{"compound": "P63/mmc Zr(10-10) on I4/mcm CsN3(101)", "method": "r²SCAN+rVV10", "remark": "this method failed a lab check: work of separation", "separation work [J m-2]": 2.41}
{"compound": "ZrSi2-type HfGe2 (010) deposited on SiC (110) (F-43m)", "method": "r²SCAN+rVV10", "remark": "this method failed a lab check: work of separation", "separation work [J m-2]": 2.45}